Calculated properties

At the r2SCAN+rVV10 level, cubic SrMg(100) on top of rhombohedral NaScO2(10-14) shows a minimum interfacial distance of 2.03 Å and an interfacial dipole energy of 1.90 eV. At the r2SCAN+rVV10 level, fcc Ag(110) on top of rhombohedral LaSb5O12(10-14) shows a minimum interfacial distance of 2.27 Å and an interfacial dipole energy of -0.888 eV. At the r2SCAN+rVV10 level, cubic RhSi(111) on top of hexagonal WSe2(0001) shows a minimum interfacial distance of 2.56 Å and an interfacial dipole energy of 0.667 eV. According to r2SCAN+rVV10, fluorite-type NiSi2(110) on top of cubic C(100), coincidence cell 3 has a minimum interfacial distance of 1.88 Å. According to r2SCAN+rVV10, trigonal TiSe2(0001) on top of hexagonal AlN(0001)A has a minimum interfacial distance of 1.87 Å and an interfacial dipole energy of 1.58 eV. At the r2SCAN+rVV10 level, P63/mmc Be(0001) on P-3c1 Mg4Nb2O9(0001) shows a minimum interfacial distance of 2.70 Å and an interfacial dipole energy of 0.271 eV. According to r2SCAN+rVV10, hexagonal C(0001) on top of rhombohedral KNdS2(10-14) has a minimum interfacial distance of 3.39 Å and an interfacial dipole energy of -0.354 eV. At the r2SCAN+rVV10 level, monoclinic Pt5Se4(001) on top of trigonal AgScSe2(10-10) shows a minimum interfacial distance of 2.44 Å. At the r2SCAN+rVV10 level, MAX-phase V2GaC(0001) on top of cubic Ge(111) shows a minimum interfacial distance of 2.48 Å and an interfacial dipole energy of -0.0217 eV. At the r2SCAN+rVV10 level, xenotime TbPO4(110) on top of cubic Si(111), coincidence cell 2 shows a minimum interfacial distance of 1.83 Å. At the r2SCAN+rVV10 level, R-3m PtTe(0001) on I41/amd ZrSiO4(100) shows a minimum interfacial distance of 3.15 Å and an interfacial dipole energy of -0.106 eV. According to r2SCAN+rVV10, Fm-3m Au(100) on R-3m Ba2NF(10-14) has a minimum interfacial distance of 2.18 Å and an interfacial dipole energy of 3.07 eV. According to r2SCAN+rVV10, P63/m Nb3Te4(10-10) on Cm InGa3N4(010) [wurtzite (11-20)] has a minimum interfacial distance of 1.90 Å and an interfacial dipole energy of -0.724 eV. At the r2SCAN+rVV10 level, Fm-3m Ag(100) on Pm-3m UO3(100) shows a minimum interfacial distance of 2.41 Å and an interfacial dipole energy of -1.06 eV. According to r2SCAN+rVV10, cubic SrTl(110) on top of cubic TiNiSn(110), coincidence cell 2 has a minimum interfacial distance of 2.79 Å and an interfacial dipole energy of -1.11 eV. According to r2SCAN+rVV10, monoclinic Nb2Se(001) on top of orthorhombic RuSb2(101) has a minimum interfacial distance of 2.50 Å and an interfacial dipole energy of -1.01 eV.